DFT results

* PuAgRbS3 [#11]: r2SCAN+rVV10 unsigned on-site spin magnetic moment (Pu, w/ SOC) 3.85 μB, total spin mag. moment incl. SO coupling 3.87 μB per formula unit
* Cr5Rh6Sb [C2/m]: r²SCAN unsigned on-site spin magnetic moment (Cr, w/ SOC) 2.94 μB
* Pt3FePa2Si4 [#115]: r²SCAN unsigned on-site spin magnetic moment (Fe, w/ SOC) 1.91 μB
* ZrTa2Mn9 [R-3m]: r²SCAN unsigned on-site spin magnetic moment (Ta, w/ SOC) 0.19 μB
* PuMnNa2Se4 [#10]: r²SCAN unsigned on-site spin magnetic moment (Mn, w/ SOC) 4.43 μB, unsigned on-site spin magnetic moment (Pu, w/ SOC) 4.11 μB, total spin mag. moment incl. SO coupling 8.86 μB per formula unit
* Cu2Pt2Ni [#12]: r²SCAN unsigned on-site spin magnetic moment (Ni, w/ SOC) 0.82 μB, unsigned on-site spin magnetic moment (Pt, w/ SOC) 0.18 μB, total spin mag. moment incl. SO coupling 1.11 μB per formula unit
* RbIn2NpI6 [R3]: r2SCAN+U unsigned on-site spin magnetic moment (Np, w/ SOC) 3.74 μB, total spin mag. moment incl. SO coupling 3.89 μB per formula unit
* Ca2CoPt3Ge4 [P-4m2]: r²SCAN unsigned on-site spin magnetic moment (Co, w/ SOC) 1.43 μB
* NpAuKTe3 [#63]: r2SCAN+rVV10 unsigned on-site spin magnetic moment (Np, w/ SOC) 3.18 μB
* Gd2PoS2 [#164]: r2SCAN+rVV10 unsigned on-site spin magnetic moment (Gd, w/ SOC) 6.94 μB
* CsNiUSe3 [Cmcm]: r2SCAN+rVV10 unsigned on-site spin magnetic moment (Ni, w/ SOC) 0.79 μB, unsigned on-site spin magnetic moment (U, w/ SOC) 1.79 μB, total spin mag. moment incl. SO coupling 0.91 μB per formula unit
* NpK2I4Cl2 [#12]: r2SCAN+U unsigned on-site spin magnetic moment (Np, w/ SOC) 2.80 μB
* SnIrMnTi [#216]: r²SCAN unsigned on-site spin magnetic moment (Mn, w/ SOC) 3.52 μB
* Na2Yb2B2TeO10 [P21/c]: r²SCAN unsigned on-site spin magnetic moment (Yb, w/ SOC) 0.87 μB
* NiPt2Zn [P4/mmm]: r²SCAN unsigned on-site spin magnetic moment (Ni, w/ SOC) 0.86 μB, unsigned on-site spin magnetic moment (Pt, w/ SOC) 0.19 μB, total spin mag. moment incl. SO coupling 1.16 μB per formula unit
* Am3O4Br [#63]: r²SCAN unsigned on-site spin magnetic moment (Am, w/ SOC) 5.14 μB, total spin mag. moment incl. SO coupling 17.54 μB per formula unit